DFT results

compound  case  method  remark  CBM depth below vacuum [eV]
Ti2SSe3  sheet, on the lattice of Sn2SSe3  rSCAN  doubtful: the cells may differ in a second way, such as a distortion that only some of them made, so their differences needn't come from the stated change  5.5
Hf1 Se8 Ti2 Zr1  freestanding sheet, -0.5% uniaxial strain in its plane, at right angles to a shortest lattice vector  MS2  -  5.3
Bi1 Ge1 Sc1 Te4  freestanding sheet, +0.5% biaxial strain in its plane  HSEsol  doubtful  5.0
Gd1 I3  freestanding sheet  EV93  -  4.3